Simulation summary

monoclinic NbMo3As6 (space group Cm), neutral antisite Nb on the Mo sublattice (Nb_Mo) (next to 6 As), 30-site supercell, all Δμ = 0 relative to the elemental phases
functional: HSE06
remark: doubtful: it includes the strain energy of another functional's geometry
defect formation energy: -0.5 eV

rhombohedral MnRuFeGa (space group R3m), neutral vacant Ga site (Va_Ga), 32-site supercell, all Δμ = 0 relative to the elemental phases
functional: r2SCAN
defect formation energy: 2.8 eV